{"formula": "Sc2RhPd", "sg": "Fm-3m", "xc": "HSE06 hybrid DFT", "remark": "without LO-TO splitting", "highest Γ-point phonon frequency [1/cm]": 262}
{"formula": "trigonal K3F2Cl", "sg": "P-3m1", "xc": "r2SCAN meta-GGA", "remark": "without LO-TO splitting", "highest Γ-point phonon frequency [1/cm]": 261}
{"formula": "InAlTe3", "sg": "C2/m", "xc": "HSE06+D3(BJ)", "remark": "without LO-TO splitting", "highest Γ-point phonon frequency [1/cm]": 349}
{"formula": "B1 yttrium nitride", "xc": "r2SCAN meta-GGA", "remark": "without LO-TO splitting", "highest Γ-point phonon frequency [1/cm]": 200}
{"formula": "trigonal Mg4Zn4S7Se", "sg": "P3m1", "xc": "DFT (PBEsol)", "remark": "without LO-TO splitting", "highest Γ-point phonon frequency [1/cm]": 404}
{"formula": "tetragonal YZn3Al4", "sg": "P4/mmm", "xc": "PET-MAD-S 1.6 (machine-learned potential)", "remark": "without LO-TO splitting", "highest Γ-point phonon frequency [1/cm]": 316}
{"formula": "Ag2CdSe4", "sg": "I41/a", "case": "at 2 GPa", "xc": "DFT (PBEsol)", "remark": "doubtful: the cell's symmetry or starting geometry may have kept it from a lower structure; without LO-TO splitting", "highest Γ-point phonon frequency [1/cm]": 249}
{"formula": "Sn2STe", "sg": "R-3m", "case": "at 2 GPa", "xc": "r²SCAN+rVV10", "remark": "without LO-TO splitting", "highest Γ-point phonon frequency [1/cm]": 168}